Computed values

crystal, case, theory, remark, quadrupole coupling C_Q of ¹⁷O [MHz]
amorphous phase of InGaZnO4 (3 K/ps quench), "O atom (bonded to 1 In and 2 Ga; 2.95 Å from the defect) at an O vacancy (charge +2; the missing O was bonded to 2 In, 1 Ga and 1 Zn; nearest metals In at 2.4 Å, In at 2.5 Å, Zn at 2.5 Å, Ga at 2.9 Å and Ga at 3.4 Å)", HSE06 on r2SCAN geometries, such values missed their lab check; a learned potential made the glass, 4.97